Computed values

With DFT-r2SCAN, we obtain for ScHf2Cu4Ge4 in Immm a reflectance (450 nm) of 50 %, a reflectance (550 nm) of 50 %, a reflectance (633 nm) of 49 % and a reflectance (650 nm) of 48 %.
With DFT-r2SCAN, we obtain for Sc3IrGe3 in Cmcm a reflectance (450 nm) of 43 %, a reflectance (550 nm) of 46 %, a reflectance (633 nm) of 45 % and a reflectance (650 nm) of 46 %.
With r2SCAN+rVV10, we obtain for InPo in R3m a reflectance (450 nm) of 48 %, a reflectance (550 nm) of 42 %, a reflectance (633 nm) of 38 % and a reflectance (650 nm) of 37 %.
With DFT-r2SCAN, we obtain for LiYGa4 in P-6m2 a reflectance (450 nm) of 59 %, a reflectance (550 nm) of 58 %, a reflectance (633 nm) of 62 % and a reflectance (650 nm) of 62 %.